formula & symmetry & case & method & remark & result \\
\hline
low quartz (SiO₂) & - & Ge-vacancy pair (Ge(Si)–Va(O)), net spin 1 μB at charge +1 and 0 μB at charge 0, in a metastable form at charge 0 & r²SCAN & one charge is never the lowest (negative U); such values missed their lab check & ΔE_rel at q = +1, initial geometry q = 0 1.35 eV; Huang–Rhys factor in charge state +1, starting from the geometry of charge state 0 40; effective vibrational energy ħΩ of the charge +1 state along the +1/0 configuration coordinate 28 meV; ΔE_rel at q = 0, initial geometry q = +1 1.50 eV; Huang–Rhys factor in charge state 0, starting from the geometry of charge state +1 42; effective vibrational energy ħΩ of the charge 0 state along the +1/0 configuration coordinate 30 meV \\
2H-AlN & - & P at the N position, net spin 0 μB at charge +4 and 1 μB at charge +3 & HSE06 & it has rearranged away from the named sites; the same atoms are lower as another defect; a lower electronic state was found; an unsure charge correction; such values missed their lab check & ΔE_rel at q = +4, initial geometry q = +3 1.33 eV; ΔE_rel at q = +3, initial geometry q = +4 2.61 eV \\
zincblende InP & F4̄3m, #216 & Rh at the In position, net spin 1 μB at charge +1 and 2 μB at charge 0 & HISS & the spin is unsure; such values missed their lab check & ΔE_rel at q = +1, initial geometry q = 0 0.22 eV; Huang–Rhys factor in charge state +1, starting from the geometry of charge state 0 13; effective vibrational energy ħΩ of the charge +1 state along the +1/0 configuration coordinate 16 meV; ΔE_rel at q = 0, initial geometry q = +1 0.23 eV; Huang–Rhys factor in charge state 0, starting from the geometry of charge state +1 13; effective vibrational energy ħΩ of the charge 0 state along the +1/0 configuration coordinate 17 meV \\
m-ZrO₂ & - & Cu at the Zr position, net spin 2 μB at charge +1 and 1 μB at charge 0 & DD-r²SCAN & the same atoms are lower as another defect; from an extrapolated curve; such values missed their lab check & ΔE_rel at q = +1, initial geometry q = 0 1.07 eV; Huang–Rhys factor in charge state +1, starting from the geometry of charge state 0 31 \\
C & Fd3̄m, #227 & vacancy-vacancy pair (Va(C)–Va(C)), net spin 1 μB at charge +1 and 2 μB at charge 0 & HISS & the spin is unsure; such values missed their lab check & ΔE_rel at q = +1, initial geometry q = 0 0.10 eV; Huang–Rhys factor in charge state +1, starting from the geometry of charge state 0 1.3; effective vibrational energy ħΩ of the charge +1 state along the +1/0 configuration coordinate 80 meV; ΔE_rel at q = 0, initial geometry q = +1 0.12 eV; Huang–Rhys factor in charge state 0, starting from the geometry of charge state +1 1.3; effective vibrational energy ħΩ of the charge 0 state along the +1/0 configuration coordinate 86 meV \\
ZnGaInO₄ & P2/m, #10 & Hf-O pair (Hf(In)–Oᵢ), with its cations ordered, on the In site with 6 O neighbours at a mean 2.19 Å, net spin 1 μB at charge +2 and 0 μB at charge +1 & HISS & such values missed their lab check & ΔE_rel at q = +2, initial geometry q = +1 1.48 eV; Huang–Rhys factor in charge state +2, starting from the geometry of charge state +1 48; effective vibrational energy ħΩ of the charge +2 state along the +2/+1 configuration coordinate 28 meV; ΔE_rel at q = +1, initial geometry q = +2 1.69 eV; Huang–Rhys factor in charge state +1, starting from the geometry of charge state +2 49; effective vibrational energy ħΩ of the charge +1 state along the +2/+1 configuration coordinate 31 meV \\
diamond cubic Si & Fd3̄m, #227 & Ga-In pair (Ga(Si)–In(Si)), net spin 0 μB at charge 0 and 1 μB at charge -1 & DD-r²SCAN & such values missed their lab check & ΔE_rel at q = 0, initial geometry q = -1 0.17 eV; Huang–Rhys factor in charge state 0, starting from the geometry of charge state -1 10; effective vibrational energy ħΩ of the charge 0 state along the 0/-1 configuration coordinate 16 meV; ΔE_rel at q = -1, initial geometry q = 0 0.23 eV; Huang–Rhys factor in charge state -1, starting from the geometry of charge state 0 10; effective vibrational energy ħΩ of the charge -1 state along the 0/-1 configuration coordinate 22 meV \\
α-Al2O3 & R-3c & interstitial Al, net spin 0 μB at charge +3 and 1 μB at charge +2 & HSE06 & one charge is never the lowest (negative U); such values missed their lab check & ΔE_rel at q = +3, initial geometry q = +2 3.10 eV; Huang–Rhys factor in charge state +3, starting from the geometry of charge state +2 48; effective vibrational energy ħΩ of the charge +3 state along the +3/+2 configuration coordinate 61 meV; effective vibrational energy ħΩ of the charge +2 state along the +3/+2 configuration coordinate 56 meV; spectral width of the emission at T = 0 K (h⁺ capture, initial q = +2) 0.95 eV \\
4H-SiC & P63mc & Cl on C's site next to vanadium (V, which isn't a vacancy) on Si's site, on the quasi-cubic site of C and the quasi-cubic site of Si, net spin 2 μB at charge +2 and 3 μB at charge +1 & DD-r²SCAN & the spin is unsure; such values missed their lab check & ΔE_rel at q = +2, initial geometry q = +1 0.73 eV; Huang–Rhys factor in charge state +2, starting from the geometry of charge state +1 14; effective vibrational energy ħΩ of the charge +2 state along the +2/+1 configuration coordinate 49 meV; ΔE_rel at q = +1, initial geometry q = +2 0.41 eV; Huang–Rhys factor in charge state +1, starting from the geometry of charge state +2 8.1; effective vibrational energy ħΩ of the charge +1 state along the +2/+1 configuration coordinate 44 meV \\
HfO2 & Pca21 & N on O's site, on the O site with 3 Hf neighbours at a mean 2.10 Å, net spin 1 μB at charge 0 and 0 μB at charge -1, in a metastable form at charge -1 & HISS & such values missed their lab check & ΔE_rel at q = 0, initial geometry q = -1 1.32 eV; Huang–Rhys factor in charge state 0, starting from the geometry of charge state -1 38; effective vibrational energy ħΩ of the charge 0 state along the 0/-1 configuration coordinate 30 meV; ΔE_rel at q = -1, initial geometry q = 0 1.31 eV; Huang–Rhys factor in charge state -1, starting from the geometry of charge state 0 36; effective vibrational energy ħΩ of the charge -1 state along the 0/-1 configuration coordinate 31 meV \\
ordered Hf₀.₅Zr₀.₅O₂ & Pc, #7 & Ge at the Hf position, net spin 0 μB at charge 0 and 1 μB at charge -1 & r²SCAN & one charge is never the lowest (negative U); from an extrapolated curve; such values missed their lab check & ΔE_rel at q = -1, initial geometry q = 0 1.72 eV \\
wurtzite GaN & - & Ca-vacancy pair (Ca(Ga)–Va(Ga)), net spin 0 μB at charge 0 and 1 μB at charge -1 & DD-r²SCAN & a lower electronic state was found; such values missed their lab check & ΔE_rel at q = 0, initial geometry q = -1 1.00 eV; Huang–Rhys factor in charge state 0, starting from the geometry of charge state -1 22; effective vibrational energy ħΩ of the charge 0 state along the 0/-1 configuration coordinate 41 meV; ΔE_rel at q = -1, initial geometry q = 0 1.03 eV; Huang–Rhys factor in charge state -1, starting from the geometry of charge state 0 24; effective vibrational energy ħΩ of the charge -1 state along the 0/-1 configuration coordinate 39 meV \\